CdSb2 (P-3m1) / vdW-DF3-opt1 / density of states within about 0.2 eV of the Fermi level 0.427 states/eV per atom
La$_3$CoAl$_3$Sn$_2$ (P$\bar{6}$2m, #189) / vdW-DF-C09 / density of states within about 0.2 eV of the Fermi level 0.532 states/eV per atom